Calculated properties

Within DFT-r2SCAN, FePt4Zn(110) surface (space group #123) (3.9 Å film) (remark: doubtful: it includes the strain energy of another functional's geometry) is found to have a surface energy of 2.06 J/m2.

Sc2PBi(11-20) surface (space group #194) (5.7 Å film) was studied in DFT-HSE06 (remark: doubtful: it includes the strain energy of another functional's geometry), where its surface energy equals 1.19 J/m2.

Within DFT-r2SCAN, ordered In0.8Al0.2As0.6Sb0.4(010) surface (space group #8) (6.5 Å film) is found to have a surface energy of 0.56 J/m2.

WIrRh(010) surface (space group #11) (8.7 Å film) was studied in mBEEF (remark: doubtful: it includes the strain energy of another functional's geometry), where its surface energy equals 2.69 J/m2.

Within MEAM (force field), the (001) surface of Pt5Ni7 (space group C2/m) (11.0 Å film) is found to have a surface energy of 1.93 J/m2.

Co4Pt3Ni(010) surface (space group #71) (3.7 Å film) was studied in DFT-PBEsol, where its surface energy equals 2.54 J/m2.

Within DFT-r2SCAN, the (110) surface of Nb8Au (space group I4/mmm) (20.5 Å film) is found to have a surface energy of 2.65 J/m2.

Ag3PTe4(100) surface (space group #31) (17.3 Å film) was studied in HSE03 (remark: doubtful: it includes the strain energy of another functional's geometry), where its surface energy equals 0.17 J/m2.

Ba2TiS3Se(010) surface (space group #71) (4.9 Å film) was studied in PET-OMat-S (machine-learned potential), where its surface energy equals 0.22 J/m2.

The (001) surface of NbNi2 (space group Cmcm) (11.0 Å film) was studied in DFT-PBEsol, where its surface energy equals 2.21 J/m2.

Within DFT-HSE06, V2In(110) surface (space group #139) (4.5 Å film) (remark: doubtful: it includes the strain energy of another functional's geometry) is found to have a surface energy of 1.73 J/m2.

CsLi2Sb(100) surface (space group #59) (19.1 Å film) was studied in r2SCAN-L (remark: doubtful: it includes the strain energy of another functional's geometry), where its surface energy equals 0.47 J/m2.

Within DFT-r2SCAN, the (11-20) surface of SrMg2Zn2In2 (space group R-3m) (4.6 Å film) is found to have a surface energy of 0.69 J/m2.

Within SevenNet-l3i5 (machine-learned potential), AuAsO3(100) surface (space group #12) (9.7 Å film) is found to have a surface energy of 0.46 J/m2.

ordered Ga0.4Al0.6(10-11) surface (space group #166) (5.0 Å film) was studied in r2SCAN+SOC (remark: doubtful: it includes the strain energy of another functional's geometry), where its surface energy equals 0.64 J/m2.

Within SevenNet-0 (machine-learned potential), the (11-20) surface of Ti4SiC2Sb (space group P-6m2) (7.8 Å film) is found to have a surface energy of 1.64 J/m2.

Sc4RhInGa2(10-10) surface (space group #166) (4.1 Å film) was studied in DFT-r2SCAN, where its surface energy equals 1.37 J/m2.

Within HISS, the (001) surface of Hf3Se4 (space group C2/m) (11.8 Å film) (remark: doubtful: it includes the strain energy of another functional's geometry) is found to have a surface energy of 1.31 J/m2.

Within PET-OMat-S (machine-learned potential), the (11-20) surface of Mg2PtSn (space group P63/mmc) (11.5 Å film) is found to have a surface energy of 0.75 J/m2.

Within HISS, SrCo2Ga2(100) surface (space group #139) (4.1 Å film) (remark: doubtful: it includes the strain energy of another functional's geometry) is found to have a surface energy of 0.25 J/m2.

Ba4AgGe(001) surface (space group #15) (12.3 Å film) was studied in DFT-HSE06 (remark: doubtful: it includes the strain energy of another functional's geometry), where its surface energy equals 0.39 J/m2.

Within DFT-HSE06, Mn2Ga2Ge(10-10) surface (space group #164) (10.6 Å film) (remark: doubtful: it includes the strain energy of another functional's geometry) is found to have a surface energy of 0.80 J/m2.

ordered Mg0.5Zn0.5Te(010) surface (space group #33) (4.4 Å film) was studied in DFT-HSE06, where its surface energy equals 0.24 J/m2.

Within SevenNet-l3i5 (machine-learned potential), Fe3Si4(010) surface (space group #12) (9.0 Å film) is found to have a surface energy of 2.09 J/m2.